According to r²SCAN, Ir1 Li2 Na2 O4(001) surface (C2/m) (d_slab = 18.0 Å) has an average distance from each atom to its closest neighbor of 2.006 angstrom, a separation of the film's two opposite outermost atomic planes of 16.32 angstrom and a closest atom–atom distance of 1.824 angstrom.

According to HSE06, Cd1 O1(110) surface (Pm-3n) (d_slab = 8.8 Å) has a surface energy σ of 0.5 J/m². In experiments on Cd1 O1 (Fm-3m), the mean surface energy is 0.5 J/m² (rough surface enthalpy from heat of dissolution of powder, heat of solution calorimetry).